## Ba2SnTe3 (C2/c), (001) surface, 13.6 Å film
PET-OMAD-S (machine-learned potential) results
surface energy: 0.30 J/m2

## Hf3Au2CuAl3 (P-62m), (10-10) surface plane, 5.8 Å slab
PET-MAD-S 1.6 (machine-learned potential) results
surface energy: 2.04 J/m2

## NiPS (Pca21), (010) surface plane, 11.0 Å slab
HSE12s results
remark: doubtful: it includes the strain energy of another functional's geometry
surface energy: -0.01 J/m2

## PbSe2 (I4/mcm), (100) surface plane, 9.6 Å slab
r2SCAN+rVV10 results
surface energy: 0.53 J/m2

## RuRhAlSi (F-43m), (110) surface plane, 4.2 Å slab
r2SCAN results
surface energy: 1.96 J/m2

## Co4PtNi8 (C2/m), (100) surface plane, 3.9 Å slab
EAM (force field) results
surface energy: 2.32 J/m2

## CoNiSi2 (P21), (001) surface plane, 13.3 Å slab
PBEsol results
surface energy: 1.53 J/m2

## CoNi2Zn (P4/mmm), (110) surface plane, 3.6 Å slab
r2SCAN results
surface energy: 2.04 J/m2

## CaScSb (I4/mmm), (100) surface, 8.9 Å film
PBEsol results
surface energy: 0.99 J/m2

## AgCu2Al (Pmmn), (100) surface plane, 8.6 Å slab
r2SCAN+rVV10 results
surface energy: 1.53 J/m2

## PtNi2Cu5 (I4/mmm), (100) surface plane, 5.4 Å slab
HISS results
remark: doubtful: it includes the strain energy of another functional's geometry
surface energy: 0.92 J/m2

## Fr2RbNbTe4 (I-42m), (100) surface, 13.8 Å film
HSE06 results
remark: doubtful: the cells may differ in a second way, such as a distortion that only some of them made, so their differences needn't come from the stated change
surface energy: 0.12 J/m2

## Sr4Ag (I4/m), (001) surface plane, 8.1 Å slab
HSE12s results
remark: doubtful: it includes the strain energy of another functional's geometry
surface energy: 0.42 J/m2

## TiVSn (I4/mmm), (001) surface, 21.4 Å film
HSE06 results
remark: doubtful: it includes the strain energy of another functional's geometry
surface energy: 0.95 J/m2

## MgRuGa (I4mm), (110) surface plane, 13.5 Å slab
HSE06 results
remark: doubtful: it includes the strain energy of another functional's geometry
surface energy: 1.63 J/m2

## CsBr3 (R-3m), (11-20) surface, 6.4 Å film
PBEsol results
surface energy: 0.06 J/m2

## ThPt2 (I4/mmm), (100) surface, 6.2 Å film
r2SCAN results
surface energy: 1.66 J/m2

## Ta8Nb5 (P-1), (100) surface plane, 10.5 Å slab
HSE06 results
remark: doubtful: it includes the strain energy of another functional's geometry
surface energy: 2.62 J/m2

## Sr2SiO4 (Fddd), (010) surface plane, 12.7 Å slab
vdW-DF-cx results
remark: doubtful: it includes the strain energy of another functional's geometry
surface energy: 1.45 J/m2

## Zn3Al (R-3m), (11-20) surface plane, 4.2 Å slab
r2SCAN results
surface energy: 0.94 J/m2

## Mn6Ge2P (P-62m), (10-10) surface plane, 16.4 Å slab
HSE06 results
remark: doubtful: it includes the strain energy of another functional's geometry
surface energy: 1.22 J/m2

## In4AlP2As3 (Cm), (010) surface plane, 4.2 Å slab
r2SCAN+D4+SOC results
remark: doubtful: it includes the strain energy of another functional's geometry
surface energy: 0.64 J/m2

## NbCo2 (P63/mmc), (10-10) surface plane, 4.1 Å slab
r2SCAN results
remark: doubtful
surface energy: 2.62 J/m2

## TiPd2In (P63/mmc), (10-10) surface plane, 11.4 Å slab
BEEF-vdW results
remark: doubtful: it includes the strain energy of another functional's geometry
surface energy: 1.47 J/m2